First-principles data

Crystal	Space group	Case	Method	Remark	Result
TiMoC	R3m	S-on-C substitution (site 2 of 2), 1-in-8 replacement	SevenNet-0 (machine-learned potential)	-	energy of substitution 0.49 eV
BaAgSi	P213	-	r2SCAN	-	density of electronic states g(E) within roughly 0.4 eV on either side of the Fermi level 0.499 states/eV per atom
CsRbAgSb	P21/m	neutral Ag self-interstitial, relative to the pure elements, supercell of 32 atoms	vdW-DF3-opt1	doubtful: it includes the strain energy of another functional's geometry	formation energy 1.58 eV
Ca4In2O(001) surface	I41/amd	13.7 Å thick film	r²SCAN+D3(BJ)	-	E_vac − EF 3.21 eV
TaNbW2Se8	P3m1	Mo-on-W substitution (site 2 of 2), 1-in-8 replacement	r²SCAN+rVV10	-	energy of substitution -0.46 eV
UNI	P4/nmm	isolated sheet, layer number N = 1	LDA+U	-	ionisation energy 4.93 eV
RuCoGa2(110) surface	Fm-3m	4.1 Å thick film	LDA	-	magnetic moment per atom 0.35 Bohr magnetons per atom
cadmium gallate	P-42m	neutral O vacancy defect, relative to the pure elements, supercell of 28 atoms	HSE06	doubtful: it includes the strain energy of another functional's geometry	formation energy 4.02 eV
TiS2I2	P-1	isolated sheet, layer number N = 1	r2SCAN	-	ionisation energy 6.07 eV
RhNi3Al4	P4/mmm	Mn-on-Ni substitution (site 1 of 2), 1-in-12 replacement	PET-OMat-S (machine-learned potential)	-	energy of substitution 0.89 eV
Zn6InGa8(0001) surface	R-3	9.4 Å thick film	PBEsol	-	average nearest-neighbor distance ⟨dNN⟩ 2.583 Å; film thickness (nucleus to nucleus) 8.573 Å; shortest interatomic distance 2.540 Å
Ba5Ge2Bi	Fmmm	Al substituting for Ge, 1 in 8	r2SCAN	-	lattice constant a 12.59 Å; cell length b 12.57 Å; length of lattice vector c 16.38 Å; average distance from the dopant site to its nearest neighbor 2.725 Å; ΔV/V (per-atom volumes) 0.746 %
B2PAs(110) surface	I-42d	6.6 Å thick film	PBEsol+D3(BJ)	-	computed Eg (direct) 0.955 eV
Ca2Ir4InGe3	C222	As-on-Ge substitution (5-fold site), 1-in-9 replacement	BEEF-vdW	-	density of electronic states g(E) within roughly 0.4 eV on either side of the Fermi level 0.401 states/eV per atom
SrCaPb4Sn2Te8	I4/mmm	-	PBEsol	-	heat of formation -0.67 eV per atom
Cu2B2SSe3	C2	P-on-S substitution, 1-in-4 replacement	r2SCAN	doubtful: the moment doesn't fit the electron count, so bands are partly filled on this k-mesh	net spin magnetisation per cell 0.889 μ_B; largest atomic spin magnetic moment 0.140 μ_B
Li2PbGeSe4	I-42m	-	HSE06	-	computed width of the largest electronic gap close to EF 2.363 eV; computed gap between the highest occupied and lowest unoccupied levels 2.363 eV
Hg2STe	P-4m2	Sb-on-Te substitution, 1-in-8 replacement	PBEsol	-	energy of substitution 0.89 eV
AuCu5(100) surface	Cmmm	3.7 Å thick film	PBEsol	-	density of electronic states g(E) within roughly 0.2 eV on either side of the Fermi level 0.302 states/eV per atom
Mg2SeTe	R3m	-	r2SCAN	-	lattice constant a 4.384 Å; length of lattice vector c 21.55 Å
Cs2LiIrBr6	P-3m1	Se-on-Br substitution, 1-in-18 replacement	DD-RSH-CAM	-	computed width of the largest electronic gap close to EF 3.027 eV; computed gap between the highest occupied and lowest unoccupied levels 3.027 eV; net spin magnetisation per cell 1 μ_B; largest atomic spin magnetic moment 0.505 μ_B
TaMoS4	Amm2	-	r²SCAN+D3(BJ)	-	average volume per atom 18.7 A^3/atom
In5P4Sb(010) surface	Imm2	10.6 Å thick film	HSE06	-	EA 3.88 eV
RaB2PbO6	R-3	neutral F in an interstitial position, 30-atom simulation cell	r2SCAN	-	maximum host-atom displacement Δr_max 0.311 Å